r²SCAN+rVV10 gives a perovskite superlattice with SrTiO3 and LaAlO3 layered parallel to the (110) plane (1 and 1 cation planes in turn, stress-free, space group Pmma) (remark: not checked against measurements) an ECN of La of 11.2, a largest La displacement magnitude u_max from ideal positions of 0.03 Å, an average Al bond length of 1.915 Å, a shortest nearest-neighbour bond length at Al sites of 1.905 Å, an ECN of Al of 6 and a largest Al displacement magnitude u_max from ideal positions of 0.00 Å.

r2SCAN gives a substrate-free layer, 1.17 nm thick, parallel to the (001) plane of tetragonal TaAs (space group I41md) (asymmetric slab of 8 atomic layers, Ta-terminated top surface, 300 K, transport along the higher-conductivity in-plane <100> direction) (remark: not checked against measurements; a lower magnetic state may have been missed; magnetic here, unlike the bulk, perhaps spuriously) a ballistic conductance per unit width at E − E_F = -0.2 eV of 6.08 G₀/nm, a ballistic conductance per unit width at E − E_F = -0.1 eV of 4.97 G₀/nm, a ballistic conductance per unit width at E − E_F = +0.1 eV of 4.02 G₀/nm and a ballistic conductance per unit width at E − E_F = +0.2 eV of 3.94 G₀/nm.